Calculated properties

CCSD(T) with measured sublimation enthalpies gives W(CO)6(g) + 3 O2(g) → W(s) + 6 CO2(g) a reaction enthalpy at 298 K of -14.54 eV.
ωB97M(2) with measured sublimation enthalpies gives the reaction Rh(Me-amd)(CO)2(g) + O2(g) → Rh(s) + CH3NC(CH3)NCH2(g) + 2 CO2(g) + 1/2 H2(g) (Me-amd: N,N'-dimethylacetamidinate) (remark: the same calculation in ωB97M-V missed its lab check) a reaction enthalpy at 298 K of -4.01 eV.
ωB97M(2) with measured sublimation enthalpies gives the reaction Ni(iPr-dad)2(g) + 9 HCHO(g) → Ni(s) + 7 CH3CCH(g) + 4 HCN(g) + 9 H2O(g) (iPr-dad: 1,4-diisopropyl-1,4-diazabutadiene) (remark: the same calculation in ωB97M-V missed its lab check) a reaction enthalpy at 298 K of 7.13 eV.